Relaxed structures from a DFT study of MoO2I2 adsorbed on Mo(321) precovered with 10.8 O per nm²

They can include metastable forms and reference structures, such as a clean host or a free molecule. Learned potentials proposed many of the starting structures, and made any amorphous part.

A slab (I2Mo67O14), relaxed in rev-vdW-DF2 with the first 30 atoms held:
83
Lattice="9.9571 0 0 -1.9914 11.1768 0 0 0 25" pbc="T T F"
Mo 0 0 6
Mo 7.966 1.863 6
Mo 5.974 3.726 6
Mo 3.983 5.588 6
Mo 1.991 7.451 6
Mo 0 9.314 6
Mo 2.987 0.532 6.841
Mo 0.996 2.395 6.841
Mo 8.961 4.258 6.841
Mo 6.97 6.121 6.841
Mo 4.978 7.983 6.841
Mo 2.987 9.846 6.841
Mo 5.974 1.065 7.683
Mo 3.983 2.927 7.683
Mo 1.991 4.79 7.683
Mo 0 6.653 7.683
Mo 7.966 8.516 7.683
Mo 5.974 10.379 7.683
Mo 8.961 1.597 8.525
Mo 6.97 3.46 8.525
Mo 4.978 5.322 8.525
Mo 2.987 7.185 8.525
Mo 0.996 9.048 8.525
Mo -0.996 10.911 8.525
Mo 3.983 0.266 9.366
Mo 1.991 2.129 9.366
Mo 0 3.992 9.366
Mo 7.966 5.854 9.366
Mo 5.974 7.717 9.366
Mo 3.983 9.58 9.366
Mo 6.956 0.809 10.176
Mo 4.958 2.674 10.19
Mo 2.969 4.535 10.216
Mo 1.009 6.375 10.187
Mo -0.966 8.251 10.211
Mo 6.975 10.109 10.177
Mo 0.002 1.331 11.045
Mo 7.956 3.197 11.047
Mo 3.994 6.91 11.05
Mo 0.015 10.647 11.045
Mo 5.955 5.067 11.071
Mo 2.021 8.763 11.081
Mo 4.975 0.038 11.892
Mo 2.963 1.908 11.944
Mo 0.951 3.761 11.936
Mo 8.948 5.588 11.914
Mo 6.97 7.446 11.889
Mo 4.994 9.34 11.907
Mo 8.009 0.523 12.678
Mo 5.983 2.383 12.731
Mo 0.04 7.919 12.708
Mo 7.985 9.797 12.711
Mo 4.016 4.249 12.756
Mo 2.009 6.119 12.847
Mo 3.038 8.683 13.524
Mo 0.958 1.165 13.593
Mo 8.815 3.012 13.623
Mo 6.871 4.906 13.64
Mo 0.954 10.473 13.586
Mo 5.025 6.921 13.713
O 7.223 1.603 14.221
O 5.249 3.536 14.237
O -0.692 9.103 14.194
O 7.207 10.953 14.209
O 3.579 5.567 14.285
Mo 5.785 0.031 14.426
Mo -0.387 5.505 14.518
Mo 7.804 7.538 14.481
Mo 3.767 1.903 14.571
Mo 1.651 3.637 14.577
Mo 5.862 9.46 14.577
O 2.347 9.922 14.95
O 2.325 0.566 15.018
O 0.214 2.362 15.03
O 8.117 4.228 15.084
O 6.391 6.228 15.072
Mo 1.968 6.238 15.385
O 5.042 1.145 15.788
O 2.976 3.124 15.84
O 7.012 8.738 15.858
O 0.842 4.76 16.009
I 4.038 7.907 16.397
I -0.201 7.41 16.763

A slab (I2Mo67O14), relaxed in rev-vdW-DF2 with the first 30 atoms held:
83
Lattice="9.9571 0 0 -1.9914 11.1768 0 0 0 25" pbc="T T F"
Mo 0 0 6
Mo 7.966 1.863 6
Mo 5.974 3.726 6
Mo 3.983 5.588 6
Mo 1.991 7.451 6
Mo 0 9.314 6
Mo 2.987 0.532 6.841
Mo 0.996 2.395 6.841
Mo 8.961 4.258 6.841
Mo 6.97 6.121 6.841
Mo 4.978 7.983 6.841
Mo 2.987 9.846 6.841
Mo 5.974 1.065 7.683
Mo 3.983 2.927 7.683
Mo 1.991 4.79 7.683
Mo 0 6.653 7.683
Mo 7.966 8.516 7.683
Mo 5.974 10.379 7.683
Mo 8.961 1.597 8.525
Mo 6.97 3.46 8.525
Mo 4.978 5.322 8.525
Mo 2.987 7.185 8.525
Mo 0.996 9.048 8.525
Mo -0.996 10.911 8.525
Mo 3.983 0.266 9.366
Mo 1.991 2.129 9.366
Mo 0 3.992 9.366
Mo 7.966 5.854 9.366
Mo 5.974 7.717 9.366
Mo 3.983 9.58 9.366
Mo 6.955 0.809 10.174
Mo 4.959 2.682 10.182
Mo 2.972 4.542 10.207
Mo 0.991 6.392 10.176
Mo -0.977 8.248 10.204
Mo 6.981 10.114 10.176
Mo 0.016 1.333 11.038
Mo 7.954 3.198 11.045
Mo 5.953 5.06 11.069
Mo 3.99 6.934 11.068
Mo 2.009 8.763 11.082
Mo 0.023 10.627 11.084
Mo 4.963 0.049 11.906
Mo 2.969 1.904 11.927
Mo 0.946 3.763 11.914
Mo 8.93 5.597 11.906
Mo 6.942 7.464 11.921
Mo 4.986 9.368 11.9
Mo 8.027 0.532 12.67
Mo 5.971 2.381 12.718
Mo 1.993 6.127 12.745
Mo 7.988 9.787 12.701
Mo 3.985 4.244 12.758
Mo 0.049 7.902 12.773
Mo 0.974 1.181 13.588
Mo 8.87 3.026 13.607
Mo 6.869 4.915 13.637
Mo 3.1 8.679 13.565
Mo 0.973 10.437 13.588
Mo 4.876 6.859 13.684
O 7.235 1.634 14.19
O 5.244 3.53 14.218
O -0.768 9.068 14.222
O 7.264 10.973 14.187
O 3.272 5.481 14.334
Mo 5.865 0.07 14.513
Mo 1.8 3.672 14.498
Mo -0.308 5.484 14.48
Mo 7.687 7.463 14.488
Mo 3.787 1.808 14.551
Mo 5.892 9.453 14.571
O 2.325 0.531 15.005
O 0.323 2.437 15.006
O 8.17 4.223 15.065
O 6.22 6.198 15.058
Mo 1.77 6.786 15.267
O 3.005 3.046 15.828
O 5.031 1.188 15.869
O 1.18 4.98 15.861
O 6.837 8.565 15.899
O 5.104 10.549 15.88
I 2.215 9.346 16.17
I -0.604 7.087 16.832

A slab (I2Mo67O14), relaxed in rev-vdW-DF2 with the first 30 atoms held:
83
Lattice="9.9571 0 0 -1.9914 11.1768 0 0 0 25" pbc="T T F"
Mo 0 0 6
Mo 7.966 1.863 6
Mo 5.974 3.726 6
Mo 3.983 5.588 6
Mo 1.991 7.451 6
Mo 0 9.314 6
Mo 2.987 0.532 6.841
Mo 0.996 2.395 6.841
Mo 8.961 4.258 6.841
Mo 6.97 6.121 6.841
Mo 4.978 7.983 6.841
Mo 2.987 9.846 6.841
Mo 5.974 1.065 7.683
Mo 3.983 2.927 7.683
Mo 1.991 4.79 7.683
Mo 0 6.653 7.683
Mo 7.966 8.516 7.683
Mo 5.974 10.379 7.683
Mo 8.961 1.597 8.525
Mo 6.97 3.46 8.525
Mo 4.978 5.322 8.525
Mo 2.987 7.185 8.525
Mo 0.996 9.048 8.525
Mo -0.996 10.911 8.525
Mo 3.983 0.266 9.366
Mo 1.991 2.129 9.366
Mo 0 3.992 9.366
Mo 7.966 5.854 9.366
Mo 5.974 7.717 9.366
Mo 3.983 9.58 9.366
Mo 6.959 0.811 10.186
Mo 4.973 2.679 10.175
Mo 2.979 4.535 10.188
Mo 0.994 6.388 10.172
Mo -0.975 8.253 10.211
Mo 6.965 10.105 10.185
Mo 0.003 1.329 11.044
Mo 7.968 3.186 11.059
Mo 5.976 5.059 11.073
Mo 4.016 6.906 11.062
Mo 2.012 8.778 11.071
Mo 0.003 10.64 11.053
Mo 4.963 0.061 11.892
Mo 2.973 1.895 11.906
Mo 0.967 3.749 11.894
Mo 8.948 5.594 11.914
Mo 4.997 9.346 11.923
Mo 6.949 7.458 11.958
Mo 7.997 0.514 12.717
Mo 5.975 2.372 12.749
Mo 4.044 4.254 12.716
Mo 2.017 6.134 12.716
Mo 8.015 9.818 12.709
Mo 0.057 7.915 12.764
Mo 3.048 8.669 13.462
Mo 0.977 1.172 13.601
Mo 8.882 3.014 13.648
Mo 0.966 10.501 13.614
Mo 6.911 4.916 13.65
Mo 4.899 6.843 13.863
O 7.232 1.638 14.228
O -0.72 9.112 14.213
O 7.241 10.955 14.222
O 5.2 3.503 14.255
Mo 1.795 3.717 14.333
O 3.231 5.354 14.281
Mo -0.314 5.529 14.462
Mo 7.766 7.506 14.517
Mo 3.784 11.154 14.539
Mo 3.812 1.849 14.556
Mo 5.874 9.442 14.6
O 2.32 0.602 15.041
O 0.392 2.475 15.017
O 2.344 9.805 15.002
O 8.199 4.237 15.09
O 6.395 6.179 15.11
Mo 1.824 6.881 15.206
O 1.247 5.026 15.736
O 4.904 1.226 15.88
O 6.999 8.661 15.901
O 5.004 10.521 15.891
I 4.084 7.468 16.673
I -0.322 7.408 16.789

A slab (I2Mo67O14), relaxed in rev-vdW-DF2 with the first 30 atoms held:
83
Lattice="9.9571 0 0 -1.9914 11.1768 0 0 0 25" pbc="T T F"
Mo 0 0 6
Mo 7.966 1.863 6
Mo 5.974 3.726 6
Mo 3.983 5.588 6
Mo 1.991 7.451 6
Mo 0 9.314 6
Mo 2.987 0.532 6.841
Mo 0.996 2.395 6.841
Mo 8.961 4.258 6.841
Mo 6.97 6.121 6.841
Mo 4.978 7.983 6.841
Mo 2.987 9.846 6.841
Mo 5.974 1.065 7.683
Mo 3.983 2.927 7.683
Mo 1.991 4.79 7.683
Mo 0 6.653 7.683
Mo 7.966 8.516 7.683
Mo 5.974 10.379 7.683
Mo 8.961 1.597 8.525
Mo 6.97 3.46 8.525
Mo 4.978 5.322 8.525
Mo 2.987 7.185 8.525
Mo 0.996 9.048 8.525
Mo -0.996 10.911 8.525
Mo 3.983 0.266 9.366
Mo 1.991 2.129 9.366
Mo 0 3.992 9.366
Mo 7.966 5.854 9.366
Mo 5.974 7.717 9.366
Mo 3.983 9.58 9.366
Mo 6.955 0.807 10.182
Mo 4.96 2.677 10.184
Mo 2.965 4.536 10.213
Mo 1.007 6.383 10.183
Mo -0.964 8.25 10.199
Mo 6.977 10.11 10.17
Mo -0.008 1.337 11.047
Mo 0.022 10.642 11.044
Mo 7.949 3.193 11.05
Mo 5.949 5.066 11.07
Mo 3.994 6.903 11.056
Mo 2.024 8.761 11.085
Mo 4.965 0.046 11.91
Mo 2.959 1.902 11.914
Mo 0.943 3.763 11.94
Mo 8.936 5.588 11.91
Mo 6.958 7.465 11.9
Mo 4.993 9.337 11.904
Mo 8.003 0.498 12.695
Mo 5.968 2.37 12.73
Mo 0.059 7.897 12.737
Mo 8.056 9.832 12.664
Mo 4 4.247 12.758
Mo 2.013 6.108 12.825
Mo 3.053 8.695 13.534
Mo 0.965 1.176 13.591
Mo 8.807 3.013 13.624
Mo 6.831 4.928 13.647
Mo 0.979 10.486 13.598
Mo 4.951 6.882 13.748
O 7.243 1.644 14.202
O 5.232 3.525 14.232
O -0.739 9.067 14.197
O 7.274 10.926 14.195
O 3.501 5.524 14.32
Mo 7.766 7.53 14.399
Mo 3.761 1.89 14.509
Mo -0.424 5.466 14.483
Mo 5.867 9.466 14.51
Mo 5.781 0.047 14.565
Mo 1.662 3.641 14.614
O 2.323 0.558 15.011
O 0.212 2.364 15.03
O 2.371 9.91 14.995
O 8.069 4.209 15.078
O 6.388 6.261 15.088
Mo 1.871 6.27 15.357
O 4.986 1.204 15.841
O 5.141 10.523 15.849
O 2.941 3.089 15.857
O 0.796 4.771 16.012
I 3.988 7.714 16.477
I -0.474 7.344 16.768

A slab (I2Mo67O14), relaxed in rev-vdW-DF2 with the first 30 atoms held:
83
Lattice="9.9571 0 0 -1.9914 11.1768 0 0 0 25" pbc="T T F"
Mo 0 0 6
Mo 7.966 1.863 6
Mo 5.974 3.726 6
Mo 3.983 5.588 6
Mo 1.991 7.451 6
Mo 0 9.314 6
Mo 2.987 0.532 6.841
Mo 0.996 2.395 6.841
Mo 8.961 4.258 6.841
Mo 6.97 6.121 6.841
Mo 4.978 7.983 6.841
Mo 2.987 9.846 6.841
Mo 5.974 1.065 7.683
Mo 3.983 2.927 7.683
Mo 1.991 4.79 7.683
Mo 0 6.653 7.683
Mo 7.966 8.516 7.683
Mo 5.974 10.379 7.683
Mo 8.961 1.597 8.525
Mo 6.97 3.46 8.525
Mo 4.978 5.322 8.525
Mo 2.987 7.185 8.525
Mo 0.996 9.048 8.525
Mo -0.996 10.911 8.525
Mo 3.983 0.266 9.366
Mo 1.991 2.129 9.366
Mo 0 3.992 9.366
Mo 7.966 5.854 9.366
Mo 5.974 7.717 9.366
Mo 3.983 9.58 9.366
Mo 6.973 0.821 10.179
Mo 4.942 2.678 10.21
Mo 2.972 4.525 10.208
Mo 1.002 6.384 10.224
Mo -0.986 8.234 10.169
Mo 6.986 10.113 10.2
Mo 5.968 5.088 11.033
Mo 3.971 6.929 11.049
Mo 2.004 8.762 11.035
Mo 0.023 1.323 11.068
Mo 7.965 3.186 11.056
Mo 0.04 10.616 11.063
Mo 5.02 0.02 11.847
Mo 8.961 5.582 11.884
Mo 6.957 7.455 11.899
Mo 4.981 9.334 11.867
Mo 3.006 1.871 12.022
Mo 1.017 3.717 11.966
Mo 7.975 9.753 12.645
Mo 7.9 0.503 12.703
Mo 6.007 2.415 12.728
Mo 4.046 4.332 12.729
Mo 0.016 7.987 12.749
Mo 2.079 6.054 12.81
Mo 0.772 0.94 13.498
Mo 3.045 8.719 13.507
Mo 8.908 2.981 13.615
Mo 6.906 4.903 13.557
Mo 4.973 6.821 13.586
Mo 1.065 10.355 13.605
O 2.673 1.182 14.05
O 7.226 1.674 14.222
O 7.184 10.89 14.179
O 5.365 3.7 14.25
Mo -0.329 5.459 14.332
Mo 5.839 9.393 14.492
Mo 5.749 0.144 14.568
Mo 7.741 7.462 14.602
Mo 3.755 2.624 14.858
O 1.615 5.733 14.88
O 0.287 2.183 15.004
O 8.172 4.231 15.002
O 6.302 6.162 14.995
Mo 0.924 7.682 15.09
Mo 1.358 3.774 15.647
O 4.715 1.28 15.721
O 4.955 10.601 15.774
O 3.278 4.082 15.88
O -0.709 6.836 15.856
O 7.111 8.684 15.867
I 3.738 7.694 16.034
I 0.3 10.04 16.328
O 0.889 3.624 17.254

A slab (I2Mo67O14), relaxed in rev-vdW-DF2 with the first 30 atoms held:
83
Lattice="9.9571 0 0 -1.9914 11.1768 0 0 0 25" pbc="T T F"
Mo 0 0 6
Mo 7.966 1.863 6
Mo 5.974 3.726 6
Mo 3.983 5.588 6
Mo 1.991 7.451 6
Mo 0 9.314 6
Mo 2.987 0.532 6.841
Mo 0.996 2.395 6.841
Mo 8.961 4.258 6.841
Mo 6.97 6.121 6.841
Mo 4.978 7.983 6.841
Mo 2.987 9.846 6.841
Mo 5.974 1.065 7.683
Mo 3.983 2.927 7.683
Mo 1.991 4.79 7.683
Mo 0 6.653 7.683
Mo 7.966 8.516 7.683
Mo 5.974 10.379 7.683
Mo 8.961 1.597 8.525
Mo 6.97 3.46 8.525
Mo 4.978 5.322 8.525
Mo 2.987 7.185 8.525
Mo 0.996 9.048 8.525
Mo -0.996 10.911 8.525
Mo 3.983 0.266 9.366
Mo 1.991 2.129 9.366
Mo 0 3.992 9.366
Mo 7.966 5.854 9.366
Mo 5.974 7.717 9.366
Mo 3.983 9.58 9.366
Mo 6.953 0.801 10.188
Mo 4.957 2.673 10.199
Mo 2.967 4.546 10.214
Mo 0.992 6.396 10.185
Mo -0.974 8.249 10.2
Mo 6.984 10.119 10.17
Mo 0.006 1.333 11.05
Mo 5.957 5.039 11.044
Mo 7.955 3.192 11.051
Mo 3.981 6.932 11.061
Mo 2.021 8.772 11.077
Mo 0.035 10.631 11.081
Mo 2.965 1.909 11.904
Mo 0.954 3.766 11.932
Mo 8.932 5.596 11.912
Mo 6.963 7.45 11.862
Mo 5.004 9.337 11.89
Mo 4.967 0.035 11.979
Mo 8.03 0.512 12.689
Mo 5.972 2.373 12.729
Mo 8.011 9.812 12.687
Mo 3.966 4.27 12.788
Mo 2.01 6.161 12.771
Mo 0.072 7.916 12.79
Mo 0.97 1.182 13.603
Mo 8.875 3.01 13.615
Mo 6.857 4.883 13.629
Mo 4.976 6.781 13.603
Mo 0.989 10.458 13.57
Mo 3.056 8.701 13.664
O 7.256 1.642 14.225
O 5.22 3.513 14.238
O -0.83 9.03 14.241
O 7.286 10.95 14.202
O 3.186 5.493 14.388
Mo 7.728 7.47 14.356
Mo 5.842 9.387 14.425
Mo 3.73 1.867 14.494
Mo 1.782 3.706 14.535
Mo -0.362 5.46 14.479
Mo 5.917 0.182 14.675
O 2.325 0.536 14.995
O 0.32 2.437 15.027
O 6.316 6.217 15.042
O 4.485 8.066 15.033
O 8.143 4.189 15.073
Mo 1.595 6.81 15.283
O 2.982 3.053 15.845
O 5.179 10.495 15.835
O 4.986 1.171 15.91
O 1.102 5.001 15.906
I 1.993 9.344 16.234
I -0.907 7.073 16.835

A slab (Mo66O12), relaxed in rev-vdW-DF2 with the first 30 atoms held:
78
Lattice="9.9571 0 0 -1.9914 11.1768 0 0 0 25" pbc="T T F"
Mo 0 0 6
Mo 7.966 1.863 6
Mo 5.974 3.726 6
Mo 3.983 5.588 6
Mo 1.991 7.451 6
Mo 0 9.314 6
Mo 2.987 0.532 6.841
Mo 0.996 2.395 6.841
Mo 8.961 4.258 6.841
Mo 6.97 6.121 6.841
Mo 4.978 7.983 6.841
Mo 2.987 9.846 6.841
Mo 5.974 1.065 7.683
Mo 3.983 2.927 7.683
Mo 1.991 4.79 7.683
Mo 0 6.653 7.683
Mo 7.966 8.516 7.683
Mo 5.974 10.379 7.683
Mo 8.961 1.597 8.525
Mo 6.97 3.46 8.525
Mo 4.978 5.322 8.525
Mo 2.987 7.185 8.525
Mo 0.996 9.048 8.525
Mo -0.996 10.911 8.525
Mo 3.983 0.266 9.366
Mo 1.991 2.129 9.366
Mo 0 3.992 9.366
Mo 7.966 5.854 9.366
Mo 5.974 7.717 9.366
Mo 3.983 9.58 9.366
Mo 6.955 0.791 10.2
Mo 4.96 2.672 10.202
Mo 2.982 4.535 10.206
Mo 1.021 6.383 10.198
Mo -0.966 8.246 10.203
Mo 6.993 10.11 10.187
Mo 7.956 3.181 11.044
Mo 2.031 8.79 11.046
Mo 0.004 1.335 11.069
Mo 5.971 5.035 11.055
Mo 3.981 6.909 11.068
Mo 0.043 10.644 11.089
Mo 2.972 1.91 11.908
Mo 0.967 3.744 11.911
Mo 8.943 5.572 11.901
Mo 6.977 7.444 11.906
Mo 4.987 9.325 11.908
Mo 4.974 0.044 11.964
Mo 8.026 0.505 12.711
Mo 5.962 2.376 12.749
Mo 0.114 7.906 12.712
Mo 8.044 9.824 12.698
Mo 3.969 4.302 12.79
Mo 2.032 6.127 12.776
Mo 0.963 1.164 13.624
Mo 8.855 3.006 13.61
Mo 6.842 4.862 13.629
Mo 4.983 6.772 13.575
Mo 3.035 8.633 13.564
Mo 1.014 10.409 13.568
O 7.232 1.639 14.242
O -0.715 8.978 14.245
O 7.278 10.922 14.224
O 5.194 3.511 14.278
Mo -0.182 5.396 14.262
Mo 7.815 7.469 14.305
Mo 5.836 9.348 14.425
Mo 3.737 1.883 14.482
Mo 1.705 3.632 14.577
Mo 5.877 0.137 14.662
O 2.374 0.496 14.992
O 0.222 2.391 15.048
O 8.265 4.326 15.037
O 6.403 6.269 15.012
O 4.374 8.067 14.975
O 2.942 3.236 15.84
O 5.074 10.423 15.826
O 4.91 1.057 15.901
